Compound & Space group & System & Method & Depth of the Li K edge's first peak under the conduction band by the Bethe-Salpeter equation [eV] & Linear dichroism of the Li K edge [Mb] \\
\hline
orthorhombic LiBH$_{4}$ & Ama2 & element: Li & BSE on r2SCAN & 1.7 & 9.84 \\